* orthorhombic Nb₄V₂Si₅ in Ibam: r²SCAN 44 component of the elastic stiffness tensor in Voigt notation 110 GPa, 55 component of the elastic stiffness tensor in Voigt notation 133 GPa, 66 component of the elastic stiffness tensor in Voigt notation 126 GPa